First-principles data

formula & symmetry & system & theory & remark & result & experiment \\
\hline
MnMoP2 & P63/mmc & - & LDA & doubtful & electron spin polarization in an energy window around E_F -7.82 % & - \\
NbRu2Cu3Al2 & P3m1 & - & LDA & - & DOS within ~0.2 eV of E_F 0.431 states/eV per atom & - \\
tetragonal CaTiIrAl & P4/nmm & -1.5% biaxial strain in (110), no Poisson relaxation & r2SCAN & - & energy difference ΔE with respect to the unstrained lattice 6.985 meV per atom; mean in-plane stress σ_∥ (positive = tensile) -4.156 GPa & - \\
tetragonal SrY4Ag5 & P4/mmm & - & N12 & - & average volume per atom 24.4 Å3/atom & - \\
trigonal TiMo3S2Se6 & P3m1 & - & r2SCAN+D3(BJ) & - & unit-cell parameter a 3.306 angstrom; c 25.48 angstrom; ρ_calc 6.014 g/cm^3; nearest-neighbor distance averaged over all atoms 2.492 angstrom & - \\
Ca8Bi3AsO2 & Amm2 & - & HSE06 & - & calculated band gap 1.65 eV & - \\
hexagonal Te2Se & P63mc & -1.5% uniaxial deformation along [0001] & rev-vdW-DF2 & - & average volume per atom 29.8 Å3/atom & - \\
NbVRu3Ge2 & R3m & - & HSE06 & - & calculated minimum direct energy gap 1.440 eV & - \\
C40 titanium disilicide & - & - & HSE06 & doubtful: it includes the strain energy of another functional's geometry & formation energy per atom -0.56 eV per atom & TiSi2 (Fddd): formation enthalpy = -42.9 kcal/mol (298 K) \\
triclinic C10ZnMn2O10 & P-1 & - & r2SCAN+rVV10 & without LO-TO splitting & ω_max(Γ) 2130 cm⁻¹ & - \\
MnCo3Pd2Ni2 & P-4m2 & - & r2SCAN & - & C13 159.2 GPa; C33 247.3 GPa; C44 121.0 GPa; largest local magnetic moment (spin contribution) 3.844 μB; orbital part of the moment on the most strongly magnetic element 0.014 μB; Voigt-Reuss-Hill Poisson ratio ν_VRH 0.320 & - \\
cubic BaCaSnBiO6 & F-43m & - & TPSS & - & average volume per atom 15.2 Å3/atom & - \\
trigonal Ti4W5 & P-3m1 & - & r2SCAN+SOC & - & DOS within ~0.2 eV of E_F 1.210 states/eV per atom & - \\
monoclinic C3H3BrN2O3 & P21/m & - & r2SCAN+D3(BJ) & - & unit-cell parameter a 6.800 angstrom; length of lattice vector b 6.207 angstrom; c 6.978 angstrom; ρ_calc 2.297 g/cm^3; nearest-neighbor distance averaged over all atoms 1.271 angstrom; angle between the a and c axes of the conventional cell 106.8 degrees & - \\
trigonal silver(I) selenide & P-3m1 & - & r2SCAN+rVV10 & - & calculated band gap 0.00 eV & Ag2Se (phase not stated): band gap = 0.15 eV (298 K, direct) \\
cubic NaScRuH6 & F-43m & - & PBEsol+U+SOC & - & conduction-band effective mass 0.76 m₀ & - \\